DFT results

C8H18N2NiS2 in Pc | r2SCAN+rVV10 | number of 2p electrons per carbon atom in filled states: 2.9 | band center ε_2p − E_VBM of occupied C states: -6.62 eV | number of 3p electrons per sulfur atom in filled states: 4.5 | band center ε_3p − E_VBM of occupied S states: -2.53 eV
AgAu2Mg4Pd in R-3m, No. 166 | DFT (r2SCAN) | number of 4d electrons per palladium atom in filled states: 9.7 | centroid of the occupied Pd 4d PDOS (EF = 0): -2.98 eV | number of 4d electrons per silver atom in filled states: 9.9 | centroid of the occupied Ag 4d PDOS (EF = 0): -5.41 eV | number of 5d electrons per gold atom in filled states: 9.8 | centroid of the occupied Au 5d PDOS (EF = 0): -5.13 eV
Fe3Te2 in Ibam, No. 72 | r2SCAN+rVV10 | number of 3d electrons per iron atom in filled states: 6.7 | centroid of the occupied Fe 3d PDOS (EF = 0): -2.83 eV | number of 5s electrons per tellurium atom in filled states: 1.9 | centroid of the occupied Te 5s PDOS (EF = 0): -11.88 eV | number of 5p electrons per tellurium atom in filled states: 4.5 | centroid of the occupied Te 5p PDOS (EF = 0): -3.65 eV
ordered Mg3In0.8Ga0.2 in P4/mmm, No. 123 | DFT (r2SCAN) | number of 5s electrons per indium atom in filled states: 1.7 | centroid of the occupied In 5s PDOS (EF = 0): -5.60 eV | number of 5p electrons per indium atom in filled states: 3.5 | centroid of the occupied In 5p PDOS (EF = 0): -2.49 eV | number of 4s electrons per gallium atom in filled states: 1.7 | centroid of the occupied Ga 4s PDOS (EF = 0): -6.08 eV
B4H16KY in Cmcm, No. 63 | DFT (r2SCAN) | number of 3p electrons per potassium atom in filled states: 6.0 | band center ε_3p − E_VBM of occupied K states: -10.89 eV | number of 4d electrons per yttrium atom in filled states: 1.6 | band center ε_4d − E_VBM of occupied Y states: -1.77 eV | number of 2p electrons per boron atom in filled states: 2.7 | band center ε_2p − E_VBM of occupied B states: -0.81 eV
BCLaNi in P4/nmm, No. 129 | DFT (r2SCAN) | number of 2p electrons per boron atom in filled states: 2.6 | centroid of the occupied B 2p PDOS (EF = 0): -4.21 eV | number of 2p electrons per carbon atom in filled states: 3.3 | centroid of the occupied C 2p PDOS (EF = 0): -2.47 eV
AsSc5Si2 in I4/mcm, No. 140 | DFT (r2SCAN) | number of 3d electrons per scandium atom in filled states: 1.9 | centroid of the occupied Sc 3d PDOS (EF = 0): -1.63 eV | number of 3p electrons per silicon atom in filled states: 3.3 | centroid of the occupied Si 3p PDOS (EF = 0): -2.73 eV | number of 4s electrons per arsenic atom in filled states: 1.6 | centroid of the occupied As 4s PDOS (EF = 0): -11.51 eV
Nb3Co8Al in P3m1 | DFT (r2SCAN) | number of 4d electrons per niobium atom in filled states: 4.4 | centroid of the occupied Nb 4d PDOS (EF = 0): -2.47 eV | number of 3d electrons per cobalt atom in filled states: 7.7 | centroid of the occupied Co 3d PDOS (EF = 0): -2.82 eV | number of 3p electrons per aluminum atom in filled states: 2.6 | centroid of the occupied Al 3p PDOS (EF = 0): -3.83 eV
GeNb2O6 in R3m, No. 160 | DFT (r2SCAN) | number of 2p electrons per oxygen atom in filled states: 4.8 | band center ε_2p − E_VBM of occupied O states: -3.13 eV
CePbRb2Se4 in P2/m, No. 10 | r2SCAN+rVV10 | number of 4f electrons per cerium atom in filled states: 1.0 | band center ε_4f − E_VBM of occupied Ce states: -0.97 eV | number of 4p electrons per selenium atom in filled states: 4.7 | band center ε_4p − E_VBM of occupied Se states: -1.67 eV
O6SnSr2Ti in Fm-3m, No. 225 | DFT (r2SCAN) | number of 3d electrons per titanium atom in filled states: 2.0 | band center ε_3d − E_VBM of occupied Ti states: -3.25 eV | number of 5s electrons per tin atom in filled states: 0.6 | band center ε_5s − E_VBM of occupied Sn states: -6.64 eV | number of 5p electrons per tin atom in filled states: 0.9 | band center ε_5p − E_VBM of occupied Sn states: -4.09 eV
BaCeCl6 in C2/m, No. 12 | r2SCAN+rVV10 | number of 5p electrons per barium atom in filled states: 6.0 | band center ε_5p − E_VBM of occupied Ba states: -11.08 eV | number of 5d electrons per cerium atom in filled states: 2.0 | number of 4f electrons per cerium atom in filled states: 1.0 | band center ε_4f − E_VBM of occupied Ce states: -0.83 eV | number of 3p electrons per chlorine atom in filled states: 5.5
KSbO3-type Ir3La3O11 | DFT (r2SCAN) | number of 5d electrons per lanthanum atom in filled states: 1.1 | centroid of the occupied La 5d PDOS (EF = 0): -3.88 eV | number of 4f electrons per lanthanum atom in filled states: 0.2 | centroid of the occupied La 4f PDOS (EF = 0): -2.78 eV | number of 5d electrons per iridium atom in filled states: 6.6 | centroid of the occupied Ir 5d PDOS (EF = 0): -3.66 eV
Ni2PdGe4 in R-3m | DFT (r2SCAN) | number of 3d electrons per nickel atom in filled states: 8.9 | centroid of the occupied Ni 3d PDOS (EF = 0): -2.59 eV | number of 4d electrons per palladium atom in filled states: 9.2 | centroid of the occupied Pd 4d PDOS (EF = 0): -3.70 eV | number of 4s electrons per germanium atom in filled states: 1.5 | centroid of the occupied Ge 4s PDOS (EF = 0): -8.89 eV
RhPt3Cu2 in P4/mmm | DFT (r2SCAN) | number of 4d electrons per rhodium atom in filled states: 8.2 | centroid of the occupied Rh 4d PDOS (EF = 0): -2.84 eV | number of 5d electrons per platinum atom in filled states: 9.0 | centroid of the occupied Pt 5d PDOS (EF = 0): -3.29 eV | number of 3d electrons per copper atom in filled states: 9.7 | centroid of the occupied Cu 3d PDOS (EF = 0): -2.41 eV
BaNiCuSi in P63mc | DFT (r2SCAN) | number of 5p electrons per barium atom in filled states: 6.0 | centroid of the occupied Ba 5p PDOS (EF = 0): -14.02 eV | number of 3d electrons per nickel atom in filled states: 9.0 | centroid of the occupied Ni 3d PDOS (EF = 0): -1.79 eV | number of 3d electrons per copper atom in filled states: 9.7 | centroid of the occupied Cu 3d PDOS (EF = 0): -3.50 eV
NbSb2Ti5 in P-4m2, No. 115 | DFT (r2SCAN) | number of 3d electrons per titanium atom in filled states: 3.0 | centroid of the occupied Ti 3d PDOS (EF = 0): -1.42 eV | number of 4d electrons per niobium atom in filled states: 4.6 | centroid of the occupied Nb 4d PDOS (EF = 0): -1.75 eV | number of 5s electrons per antimony atom in filled states: 1.5 | centroid of the occupied Sb 5s PDOS (EF = 0): -10.66 eV
NNaO in P21/c, No. 14 | DFT (r2SCAN) | number of 2p electrons per nitrogen atom in filled states: 2.9 | band center ε_2p − E_VBM of occupied N states: -4.70 eV | number of 2p electrons per oxygen atom in filled states: 4.8 | band center ε_2p − E_VBM of occupied O states: -3.00 eV
Mg5Rh2Ir in I4/mmm | DFT (r2SCAN) | number of 4d electrons per rhodium atom in filled states: 8.9 | centroid of the occupied Rh 4d PDOS (EF = 0): -1.96 eV | number of 5d electrons per iridium atom in filled states: 8.7 | centroid of the occupied Ir 5d PDOS (EF = 0): -2.15 eV
Ca2CuP3Zn2 in P63/mmc, No. 194 | DFT (r2SCAN) | number of 3d electrons per copper atom in filled states: 9.8 | band center ε_3d − E_VBM of occupied Cu states: -3.57 eV | number of 3d electrons per zinc atom in filled states: 10 | band center ε_3d − E_VBM of occupied Zn states: -8.09 eV | number of 3p electrons per phosphorus atom in filled states: 4.8 | band center ε_3p − E_VBM of occupied P states: -3.54 eV
Ge2O7Rb2Sn2 in P-3m1, No. 164 | DFT (r2SCAN) | number of 4s electrons per germanium atom in filled states: 0.5 | band center ε_4s − E_VBM of occupied Ge states: -7.99 eV | number of 4p electrons per germanium atom in filled states: 1.0 | band center ε_4p − E_VBM of occupied Ge states: -4.81 eV | number of 2p electrons per oxygen atom in filled states: 5.1 | band center ε_2p − E_VBM of occupied O states: -3.11 eV
AgO6PdPt2 in Cmmm, No. 65 | DFT (r2SCAN) | number of 4d electrons per silver atom in filled states: 9.6 | centroid of the occupied Ag 4d PDOS (EF = 0): -2.62 eV | number of 4d electrons per palladium atom in filled states: 8.5 | centroid of the occupied Pd 4d PDOS (EF = 0): -2.63 eV | number of 5d electrons per platinum atom in filled states: 7.6 | centroid of the occupied Pt 5d PDOS (EF = 0): -4.22 eV
Ag2F6Y in Immm, No. 71 | DFT (r2SCAN) | number of 4d electrons per silver atom in filled states: 9.6 | centroid of the occupied Ag 4d PDOS (EF = 0): -1.54 eV | number of 4d electrons per yttrium atom in filled states: 0.9 | centroid of the occupied Y 4d PDOS (EF = 0): -4.51 eV | number of 2p electrons per fluorine atom in filled states: 5.6 | centroid of the occupied F 2p PDOS (EF = 0): -3.72 eV
CTi2Zn in R-3m, No. 166 | DFT (r2SCAN) | number of 3d electrons per titanium atom in filled states: 2.9 | centroid of the occupied Ti 3d PDOS (EF = 0): -2.22 eV | number of 3d electrons per zinc atom in filled states: 10 | centroid of the occupied Zn 3d PDOS (EF = 0): -7.14 eV | number of 2p electrons per carbon atom in filled states: 3.4 | centroid of the occupied C 2p PDOS (EF = 0): -3.52 eV
Sb2Sc5Si2 in Cmce, No. 64 | DFT (r2SCAN) | number of 3d electrons per scandium atom in filled states: 1.9 | centroid of the occupied Sc 3d PDOS (EF = 0): -2.12 eV | number of 3p electrons per silicon atom in filled states: 3.3 | centroid of the occupied Si 3p PDOS (EF = 0): -2.79 eV | number of 5s electrons per antimony atom in filled states: 1.6 | centroid of the occupied Sb 5s PDOS (EF = 0): -9.87 eV
Cu3Ga4InSr2 in P-4m2, No. 115 | DFT (r2SCAN) | number of 3d electrons per copper atom in filled states: 9.7 | centroid of the occupied Cu 3d PDOS (EF = 0): -3.11 eV | number of 5s electrons per indium atom in filled states: 1.0 | centroid of the occupied In 5s PDOS (EF = 0): -6.18 eV | number of 5p electrons per indium atom in filled states: 2.3 | centroid of the occupied In 5p PDOS (EF = 0): -3.35 eV
AlCuLu in P-62m, No. 189 | DFT (r2SCAN) | number of 5d electrons per lutetium atom in filled states: 2.3 | centroid of the occupied Lu 5d PDOS (EF = 0): -2.35 eV | number of 4f electrons per lutetium atom in filled states: 14 | centroid of the occupied Lu 4f PDOS (EF = 0): -4.75 eV | number of 3d electrons per copper atom in filled states: 9.7 | centroid of the occupied Cu 3d PDOS (EF = 0): -3.57 eV
Ac2LiO6Pt in P21/c, No. 14 | DFT (r2SCAN) | number of 2p electrons per oxygen atom in filled states: 4.8 | centroid of the occupied O 2p PDOS (EF = 0): -2.68 eV
V4WMn3 in P4/mmm | DFT (r2SCAN) | number of 3d electrons per vanadium atom in filled states: 3.9 | centroid of the occupied V 3d PDOS (EF = 0): -1.86 eV | number of 5d electrons per tungsten atom in filled states: 5.1 | centroid of the occupied W 5d PDOS (EF = 0): -2.45 eV | number of 3d electrons per manganese atom in filled states: 5.8 | centroid of the occupied Mn 3d PDOS (EF = 0): -2.42 eV
C4H2ClF6N3O in P-1 | r2SCAN+rVV10 | number of 2p electrons per nitrogen atom in filled states: 3.3 | band center ε_2p − E_VBM of occupied N states: -5.23 eV | number of 3p electrons per chlorine atom in filled states: 5.0 | band center ε_3p − E_VBM of occupied Cl states: -3.43 eV | number of 2p electrons per fluorine atom in filled states: 5.2 | band center ε_2p − E_VBM of occupied F states: -5.99 eV
C11H7ClFN3O in P-1 | r2SCAN+rVV10 | number of 2p electrons per nitrogen atom in filled states: 3.3 | band center ε_2p − E_VBM of occupied N states: -4.47 eV | number of 3p electrons per chlorine atom in filled states: 5.1 | band center ε_3p − E_VBM of occupied Cl states: -3.35 eV | number of 2p electrons per fluorine atom in filled states: 5.2 | band center ε_2p − E_VBM of occupied F states: -5.90 eV
Ag15AuIn4 in P4/mmm, No. 123 | DFT (r2SCAN) | number of 4d electrons per silver atom in filled states: 9.8 | centroid of the occupied Ag 4d PDOS (EF = 0): -5.03 eV | number of 5d electrons per gold atom in filled states: 9.8 | centroid of the occupied Au 5d PDOS (EF = 0): -4.27 eV | number of 5s electrons per indium atom in filled states: 1.4 | centroid of the occupied In 5s PDOS (EF = 0): -5.96 eV